Calculated properties

Q: What does PET-MAD-S 1.6 (machine-learned potential) give for Si substituting for As in Ga4NPAs2 (space group Amm2) (1 in 8)?
A: The substitution energy E_sub is 1.34 eV.

Task: estimate the N12 result for bismuth substituting for tin in IrSn2Zr6 (space group P-62m) (1 in 6) (remark: doubtful: it includes the strain energy of another functional's geometry).
Answer: substitution energy E_sub 0.50 eV

Q: What does PBEsol give for silicon substituting for gallium (site 2 of 3) in AlAs2Ga3Sb2 (space group P1) (1 in 12)?
A: The substitution energy E_sub is 0.94 eV.

Q: What does HSE06 give for Hg substituting for Al in BiAlO3 (space group P4mm) (1 in 8) (remark: doubtful: it includes the strain energy of another functional's geometry)?
A: The substitution energy E_sub is 9.60 eV.

Task: estimate the HSE06 result for lead substituting for platinum in Pd2PtRu3Si3 (space group Pm) (1 in 4) (remark: doubtful: it includes the strain energy of another functional's geometry).
Answer: substitution energy E_sub 3.41 eV

Task: estimate the HSE06 result for sodium substituting for calcium in Ba2BiCaO6 (space group R-3) (1 in 4) (remark: doubtful: it includes the strain energy of another functional's geometry).
Answer: substitution energy E_sub 5.91 eV

Q: What does r2SCAN give for Ge substituting for As in In4P3As (space group I212121) (1 in 4)?
A: The substitution energy E_sub is 1.59 eV.

Q: What does PET-OMat-S (machine-learned potential) give for aluminum substituting for nickel in NiPRh (space group P4/nmm) (1 in 8)?
A: The substitution energy E_sub is 1.15 eV.

Q: What does BLYP give for magnesium substituting for titanium in Mn4TiW (space group F-43m) (1 in 4) (remark: doubtful: it includes the strain energy of another functional's geometry)?
A: The substitution energy E_sub is 1.02 eV.

Q: What does rMS-RPBEl give for Mo substituting for Hf in HfPdSn (space group P63mc) (1 in 12) (remark: doubtful: it includes the strain energy of another functional's geometry)?
A: The substitution energy E_sub is 2.62 eV.

Task: estimate the LDA result for mercury substituting for aluminum in D019 AlTi3 (1 in 12) (remark: doubtful: it includes the strain energy of another functional's geometry).
Answer: substitution energy E_sub 0.72 eV

Q: What does PET-MAD-S 1.6 (machine-learned potential) give for zirconium substituting for hafnium in C3Hf2V2 (space group C2/m) (1 in 10)?
A: The substitution energy E_sub is 0.11 eV.

Q: What does r2SCAN give for aluminum substituting for iron (site 3 of 3) in Fe2MnNiPt2 (space group P4/mmm) (1 in 16) (remark: not the ground state)?
A: The substitution energy E_sub is -1.50 eV.

Task: estimate the PBEsol result for Al substituting for In (site 3 of 5) in In5Ga3P4As4 (space group P3m1) (1 in 15) (remark: doubtful).
Answer: substitution energy E_sub -0.66 eV

Task: estimate the r2SCAN+D3(BJ)-ATM result for tin substituting for zirconium in S3Zr (space group P21/m) (1 in 8).
Answer: substitution energy E_sub 5.12 eV

Q: What does PBEsol give for aluminum substituting for iron in full-Heusler Co2FeGa (1 in 8)?
A: The substitution energy E_sub is -0.77 eV.

Q: What does SevenNet-0 (machine-learned potential) give for iron substituting for rhodium in PtRh2Zr5 (space group Fmmm) (1 in 8) (remark: doubtful: it relaxed to a cell whose proportions differ from the given one's by over 8%)?
A: The substitution energy E_sub is 1.07 eV.

Q: What does r2SCAN give for manganese substituting for molybdenum in CGaMo2 MAX phase (1 in 16)?
A: The substitution energy E_sub is -0.18 eV.

Q: What does r2SCAN+SOC give for zirconium substituting for indium in β-W-type InNb3 (1 in 8) (remark: doubtful)?
A: The substitution energy E_sub is 0.03 eV.

Task: estimate the PBEsol result for copper substituting for iron in Fe4NbTi (space group F-43m) (1 in 16).
Answer: substitution energy E_sub 0.60 eV

Task: estimate the SevenNet-l3i5 (machine-learned potential) result for Br substituting for F (3-fold site) in Rb3LuF6 (space group C2/m) (1 in 18).
Answer: substitution energy E_sub 2.55 eV

Q: What does SG4 give for silver substituting for zinc in GaRu2Sc4Zn (space group R-3m) (1 in 4) (remark: doubtful: it includes the strain energy of another functional's geometry)?
A: The substitution energy E_sub is 0.25 eV.

Q: What does r2SCAN give for platinum substituting for gold (site 1 of 2) in Au3Pd12Sb (space group P4/mmm) (1 in 6)?
A: The substitution energy E_sub is 0.28 eV.

Task: estimate the PET-OMat-S (machine-learned potential) result for titanium substituting for aluminum (site 1 of 2) in Al2As3In (space group Cc) (1 in 12).
Answer: substitution energy E_sub 0.64 eV

Task: estimate the r2SCAN result for antimony substituting for germanium in Ag2GeSSe2 (space group Cmc21) (1 in 6).
Answer: substitution energy E_sub 0.73 eV

Q: What does HSE06 give for tellurium substituting for phosphorus in CoPTa4 (space group I422) (1 in 4) (remark: doubtful: it includes the strain energy of another functional's geometry)?
A: The substitution energy E_sub is 3.44 eV.

Q: What does HSE06 give for scandium substituting for manganese in AlMn (space group P4/mmm) (1 in 16) (remark: doubtful: it relaxed to a cell whose proportions differ from the given one's by over 8%)?
A: The substitution energy E_sub is -0.56 eV.

Task: estimate the PBEsol result for cobalt substituting for silicon in O4SiZn2-V (1 in 4).
Answer: substitution energy E_sub 6.51 eV

Task: estimate the PET-OMat-S (machine-learned potential) result for iron substituting for palladium in KNaPdSe2 (space group Cmc21) (1 in 6).
Answer: substitution energy E_sub 0.88 eV

Q: What does MS0 give for phosphorus substituting for selenium (site 3 of 3) in GaIn6Se3Te4 (space group Cm) (1 in 9) (remark: doubtful: it includes the strain energy of another functional's geometry)?
A: The substitution energy E_sub is 0.82 eV.

Q: What does BLYP give for Sn substituting for In (site 2 of 3) in PtIn5 (space group Fmmm) (1 in 20) (remark: doubtful: it includes the strain energy of another functional's geometry)?
A: The substitution energy E_sub is 0.35 eV.

Q: What does r2SCAN+SOC give for N substituting for Te in Nb3Te (space group Pm-3n) (1 in 8)?
A: The substitution energy E_sub is 2.65 eV.